{"compound": "orthorhombic barium erbium palladium oxide (BaEr2PdO5)", "space_group": "Immm", "method": "r²SCAN", "remark": "doubtful", "energy of formation [eV/atom]": -2.71}
{"compound": "hexagonal AuPb intermetallic", "space_group": "P6_3/mmc", "method": "HSE", "lowest optical phonon at the zone centre (negative if imaginary) [cm⁻¹]": 57.05}